Calculated properties

Ni2BrCl3 (space group P1, #1), P1 chemical order, 36% hetero-pairs by MS1 (remark: doubtful: it includes the strain energy of another functional's geometry) => energy relative to the P1 order with 50% unlike pairs -0.818 meV/atom
FrCs3H4O4 (space group P1, #1), P1 chemical order, 40% hetero-pairs by r²SCAN => energy relative to the P1 order with 50% unlike pairs -0.239 meV/atom